GaS, neutral Ga antisite on the S site (Ga_S) in a sheet, supercell of 36 atoms | DFT-PBEsol | net spin magnetic moment per cell: 1 μB | maximum atom-resolved spin moment: 0.104 μB
monoclinic ordered Ge1.5Si1.5N4 (space group C2), neutral missing Ge atom (v_Ge) (site 2 of 2), supercell of 28 atoms | DFT-PBE | net spin magnetic moment per cell: 4 μB | maximum atom-resolved spin moment: 0.248 μB